First-principles data

## tetragonal AuPtZr2 [P4/mmm]
PET-MAD-S 1.6 (machine-learned potential) results
remark: doubtful: it relaxed to a cell whose proportions differ from the given one's by over 8%; without LO-TO splitting
maximum zone-center phonon frequency (no LO-TO splitting): 208 1/cm